First-principles data

formula & space group & theory & remark & result \\
\hline
tetragonal VIr & - & r²SCAN & - & C11 521 GPa; C12 86.9 GPa; C13 204 GPa; C33 448 GPa; C44 164 GPa; C66 72.3 GPa \\
C3H5CuN4S & P21/c & r2SCAN+rVV10 & - & C11 32.4 GPa; C12 8.1 GPa; C13 16.5 GPa; C22 46.9 GPa; C23 14.1 GPa; C33 44.4 GPa \\
SrSO$_{4}$ & P2$_{1}$/c, monoclinic & r²SCAN & - & C46 -6.2 GPa \\
Tl$_{2}$CoF$_{4}$ & C2/m, monoclinic & r2SCAN+U & elastically unstable & C46 -0.2 GPa \\
ZrAu$_{2}$Al$_{2}$ & P4/nmm, tetragonal & r²SCAN & - & C11 165 GPa; C12 113 GPa; C13 124 GPa; C33 178 GPa; C44 49.0 GPa; C66 59.3 GPa \\
Y3CuAg & Cmcm & r²SCAN & - & C11 105 GPa; C12 41.1 GPa; C13 41.2 GPa; C22 102 GPa; C23 41.4 GPa; C33 105 GPa \\
Y$_{5}$ScIr$_{6}$ & Cmmm, orthorhombic & r²SCAN & - & C11 206 GPa; C12 91.6 GPa; C13 129 GPa; C22 205 GPa; C23 129 GPa; C33 194 GPa \\
Cs$_{2}$Sn$_{3}$Sb$_{2}$S$_{10}$ & P2$_{1}$/c, monoclinic & r2SCAN+rVV10 & - & C46 -0.6 GPa \\